Simulation summary

TiIrGe (titanium iridium germanide) [#46]
functional: r2SCAN
electrons per atom (filled shells, Ge 4p): 3.1
band centre from the Fermi level (filled shells, Ge 4p): -4.47 eV

BaPd4As6 [C2/c]
functional: r2SCAN
electrons per atom (filled shells, Ba 5p): 6.0
band centre from the Fermi level (filled shells, Ba 5p): -13.75 eV
electrons per atom (filled shells, Pd 4d): 9.1
band centre from the Fermi level (filled shells, Pd 4d): -3.62 eV
electrons per atom (filled shells, As 4s): 1.7
band centre from the Fermi level (filled shells, As 4s): -11.13 eV

Au5In intermetallic [#65]
functional: r2SCAN
electrons per atom (filled shells, Au 5d): 9.7
band centre from the Fermi level (filled shells, Au 5d): -4.57 eV
electrons per atom (filled shells, In 5s): 1.4
band centre from the Fermi level (filled shells, In 5s): -6.23 eV
electrons per atom (filled shells, In 5p): 2.4
band centre from the Fermi level (filled shells, In 5p): -4.43 eV

K2PtC2 (potassium platinum carbide) [#164]
functional: r2SCAN
electrons per atom (filled shells, K 3p): 6.0
band centre from the valence band top (filled shells, K 3p): -14.30 eV
electrons per atom (filled shells, Pt 5d): 9.0
band centre from the valence band top (filled shells, Pt 5d): -1.98 eV
electrons per atom (filled shells, C 2p): 3.3
band centre from the valence band top (filled shells, C 2p): -3.90 eV

NbIr4Al5 intermetallic [#123]
functional: r2SCAN
electrons per atom (filled shells, Nb 4d): 4.4
band centre from the Fermi level (filled shells, Nb 4d): -2.35 eV
electrons per atom (filled shells, Ir 5d): 8.2
band centre from the Fermi level (filled shells, Ir 5d): -4.10 eV
electrons per atom (filled shells, Al 3p): 2.1
band centre from the Fermi level (filled shells, Al 3p): -5.20 eV

CeTe4Br6 [#12]
functional: r2SCAN+rVV10
electrons per atom (filled shells, Ce 5d): 2.0
electrons per atom (filled shells, Ce 4f): 1.0
band centre from the valence band top (filled shells, Ce 4f): -1.14 eV
electrons per atom (filled shells, Te 5s): 1.9
band centre from the valence band top (filled shells, Te 5s): -10.60 eV
electrons per atom (filled shells, Te 5p): 3.7

ordered SnTe0.75Se0.25 [#65]
functional: r2SCAN+rVV10
electrons per atom (filled shells, Sn 5s): 1.9
band centre from the Fermi level (filled shells, Sn 5s): -6.66 eV
electrons per atom (filled shells, Sn 5p): 1.9
electrons per atom (filled shells, Te 5s): 1.8
band centre from the Fermi level (filled shells, Te 5s): -11.88 eV
electrons per atom (filled shells, Te 5p): 4.3

K2AcBiS4 (potassium actinium bismuth sulfide) [#10]
functional: r2SCAN+rVV10
electrons per atom (filled shells, K 3p): 6.0
band centre from the valence band top (filled shells, K 3p): -12.72 eV
electrons per atom (filled shells, Bi 6s): 2.0
band centre from the valence band top (filled shells, Bi 6s): -9.32 eV
electrons per atom (filled shells, Bi 6p): 2.1
electrons per atom (filled shells, Ac 6d): 1.8

CaCo2P2 (calcium cobalt phosphide) [#164]
functional: r2SCAN
electrons per atom (filled shells, Co 3d): 8.0
band centre from the Fermi level (filled shells, Co 3d): -2.07 eV
electrons per atom (filled shells, P 3p): 4.0
band centre from the Fermi level (filled shells, P 3p): -4.25 eV

Zr3Ni intermetallic [#63]
functional: r2SCAN
electrons per atom (filled shells, Zr 4d): 3.1
band centre from the Fermi level (filled shells, Zr 4d): -1.61 eV
electrons per atom (filled shells, Ni 3d): 8.8
band centre from the Fermi level (filled shells, Ni 3d): -2.58 eV

Ba2Zn4GaSi3 (barium zinc gallium silicide) [#115]
functional: r2SCAN
electrons per atom (filled shells, Ba 5p): 6.0
band centre from the Fermi level (filled shells, Ba 5p): -13.26 eV
electrons per atom (filled shells, Zn 3d): 10
band centre from the Fermi level (filled shells, Zn 3d): -7.44 eV
electrons per atom (filled shells, Ga 4s): 1.6
band centre from the Fermi level (filled shells, Ga 4s): -5.84 eV

W2Mo intermetallic [#69]
functional: r2SCAN
electrons per atom (filled shells, W 5d): 4.9
band centre from the Fermi level (filled shells, W 5d): -3.22 eV
electrons per atom (filled shells, Mo 4d): 5.2
band centre from the Fermi level (filled shells, Mo 4d): -3.07 eV

Ni5RhPt4 intermetallic [#123]
functional: r2SCAN
electrons per atom (filled shells, Ni 3d): 8.7
band centre from the Fermi level (filled shells, Ni 3d): -2.12 eV
electrons per atom (filled shells, Rh 4d): 8.3
band centre from the Fermi level (filled shells, Rh 4d): -2.88 eV
electrons per atom (filled shells, Pt 5d): 9.0
band centre from the Fermi level (filled shells, Pt 5d): -3.72 eV

Li2UPuN4 (lithium uranium plutonium nitride) [#119]
functional: r2SCAN
electrons per atom (filled shells, U 6d): 2.0
band centre from the valence band top (filled shells, U 6d): -3.58 eV
electrons per atom (filled shells, U 5f): 2.6
band centre from the valence band top (filled shells, U 5f): -1.96 eV
electrons per atom (filled shells, Pu 6d): 1.9
band centre from the valence band top (filled shells, Pu 6d): -3.23 eV

Zr3NiPd3As4 (zirconium nickel palladium arsenide) [#6]
functional: r2SCAN
electrons per atom (filled shells, Zr 4d): 3.1
band centre from the Fermi level (filled shells, Zr 4d): -2.93 eV
electrons per atom (filled shells, Ni 3d): 8.9
band centre from the Fermi level (filled shells, Ni 3d): -2.00 eV
electrons per atom (filled shells, Pd 4d): 9.2
band centre from the Fermi level (filled shells, Pd 4d): -3.82 eV

Y2Pt3AuGa4 [P-4m2]
functional: r2SCAN
electrons per atom (filled shells, Y 4d): 1.9
band centre from the Fermi level (filled shells, Y 4d): -2.59 eV
electrons per atom (filled shells, Pt 5d): 9.0
band centre from the Fermi level (filled shells, Pt 5d): -3.67 eV
electrons per atom (filled shells, Au 5d): 9.5
band centre from the Fermi level (filled shells, Au 5d): -5.32 eV

C13H12ClN3O4 [#15]
functional: r2SCAN+rVV10
electrons per atom (filled shells, N 2p): 3.8
band centre from the valence band top (filled shells, N 2p): -6.17 eV
electrons per atom (filled shells, Cl 3p): 1.4
band centre from the valence band top (filled shells, Cl 3p): -9.03 eV

Ag3InF6 (silver indium fluoride) [#167]
functional: r2SCAN
electrons per atom (filled shells, F 2p): 5.6
band centre from the valence band top (filled shells, F 2p): -3.89 eV

La2Pt6Al intermetallic [#164]
functional: r2SCAN
electrons per atom (filled shells, La 5d): 2.1
band centre from the Fermi level (filled shells, La 5d): -3.42 eV
electrons per atom (filled shells, La 4f): 0.2
band centre from the Fermi level (filled shells, La 4f): -2.52 eV
electrons per atom (filled shells, Pt 5d): 9.0
band centre from the Fermi level (filled shells, Pt 5d): -3.24 eV

SrPd3Bi3 intermetallic [#176]
functional: r2SCAN+rVV10
electrons per atom (filled shells, Pd 4d): 9.4
band centre from the Fermi level (filled shells, Pd 4d): -2.97 eV
electrons per atom (filled shells, Bi 6s): 1.8
band centre from the Fermi level (filled shells, Bi 6s): -10.90 eV
electrons per atom (filled shells, Bi 6p): 3.3
band centre from the Fermi level (filled shells, Bi 6p): -2.90 eV

Ba13Sr2 intermetallic [#2]
functional: r2SCAN
electrons per atom (filled shells, Ba 5p): 6.0
band centre from the Fermi level (filled shells, Ba 5p): -14.72 eV

C10H10Cl4N6Zn [#36]
functional: r2SCAN+rVV10
electrons per atom (filled shells, Zn 3d): 10
band centre from the valence band top (filled shells, Zn 3d): -4.56 eV
electrons per atom (filled shells, C 2p): 2.5
band centre from the valence band top (filled shells, C 2p): -5.09 eV
electrons per atom (filled shells, N 2p): 3.3
band centre from the valence band top (filled shells, N 2p): -5.17 eV

Rb3PuF6 (rubidium plutonium fluoride) [#14]
functional: r2SCAN+U
electrons per atom (filled shells, F 2p): 5.7
band centre from the valence band top (filled shells, F 2p): -5.00 eV

KCe2CuSe4 [Cmcm]
functional: r2SCAN+rVV10
electrons per atom (filled shells, K 3p): 6.0
band centre from the valence band top (filled shells, K 3p): -14.36 eV
electrons per atom (filled shells, Ce 5d): 1.8
electrons per atom (filled shells, Ce 4f): 1.2
band centre from the valence band top (filled shells, Ce 4f): -0.23 eV
electrons per atom (filled shells, Cu 3d): 9.7